Calculated properties

At the PBE level, PdPtSi2 [Pmn21] (ε_biax = -2% in the (001) plane) shows a V/N of 15.0 Å³ per atom.
According to PBEsol, BaCO3 [P63/mmc] has a lattice parameter along the a axis of 5.436 angstrom, a length of lattice vector c of 5.445 angstrom, a ρ_calc of 4.704 g/cm^3, an average nearest-neighbour interatomic distance of 1.588 angstrom and a min. NN distance for Ba of 2.731 angstrom. In the lab, BaCO3 (witherite, Pnma) shows a density of 4.29 g/cm³ (specific gravity).